Computed values

Compound; Space group; Case; Functional; Remark; Result
SrNi2Ge2; I4/mmm, no. 139; (1 0 1) surface plane, t_film = 15.3 Å; HISS; doubtful: it includes the strain energy of another functional's geometry; specific surface energy 0.94 J/m^2
Au3In4; I-43d, no. 220; neutral In-on-Au antisite defect, periodic cell with 28 atoms; DFT-PBEsol; -; DOS within ~0.4 eV of E_F 0.340 states/eV per atom
NaMgSb; P4/nmm; (100) surface, 11.5 Å film; DFT-PBEsol; -; theoretical energy band gap 0.81 eV
AmP; Fm-3m, no. 225; (1 1 0) surface plane, t_film = 6.0 Å; PBEsol+D4; -; theoretical energy band gap 0.00 eV